DFT results

| crystal | space group | theory | remark | E_f [eV per atom] | experiment |
|---|---|---|---|---|---|
| Co₄AsP₃SeS₃ | R3 | PET-OMat-S (machine-learned potential) | - | -0.48 | - |
| Ga₃Ru₂Y | P6/mmm | r2SCAN | - | -0.48 | - |
| Sn₈Rh₃Co | P422 | PBEsol | - | -0.37 | - |
| ordered Sn₂.₅Si₀.₅C | R3m | SG4 | - | 0.55 | - |
| Cu₂MgGeSe₃Te | Cm | HSE06 | - | -0.56 | - |
| Sc7Ti | P-6m2 | LDA | - | 0.04 | - |
| Pd₂Ti | Immm | HSE06 | doubtful: it includes the strain energy of another functional's geometry | -0.79 | - |
| Ga₂Au₃PtMg₄ | C2 | rev-vdW-DF2 | doubtful: it includes the strain energy of another functional's geometry | -0.51 | - |
| Ru2PdSi2 | P4/mbm | LDA | - | -0.52 | - |
| Cu₂Sb | Fm3̄m | OFR2 | - | 0.16 | Cu2Sb (γ, P4/nmm): formation enthalpy = -12.6 kJ/mol |
| CdZn₂Te₃ | Cmc2₁ | r2SCAN | - | -0.56 | - |
| VYB₄ | P6/mmm | HSE06 | doubtful: it includes the strain energy of another functional's geometry | -0.72 | - |
| Zn₃PdNi₂ | P4/mmm | optPBE-vdW | - | -0.33 | - |
| Sn₃ZrO₈ | I4̄2m | LDA | doubtful: it includes the strain energy of another functional's geometry | -2.34 | - |
| AgAuMg₂ | Fm3̄m | HSE06 | doubtful: it includes the strain energy of another functional's geometry | -0.43 | - |
| CaPdTe | P-6m2 | HSE06 | doubtful: it includes the strain energy of another functional's geometry | -1.27 | - |
| KRuO3 | P4/mmm | HSE06 | - | -0.97 | - |
| In2AlBAs4 | Amm2 | r2SCAN+D4 | doubtful: it includes the strain energy of another functional's geometry | -0.16 | - |
| Al₂BaB₂O₇ | R32 | OFR2 | doubtful: it includes the strain energy of another functional's geometry | -2.52 | - |
| RuRhMoW | Pmmm | MS2 | doubtful: it includes the strain energy of another functional's geometry | -0.07 | - |
| RhTa₄ | I4/m | r2SCAN | - | -0.24 | - |
| PtRu₃La₂ | R3̄m | vdW-DF | doubtful: it includes the strain energy of another functional's geometry | -0.41 | - |
| PbMo₃ | Pm3̄n | PET-OMAD-S (machine-learned potential) | - | 0.42 | - |
| SnGaPt₄ | P4/mmm | LAK | - | -0.49 | - |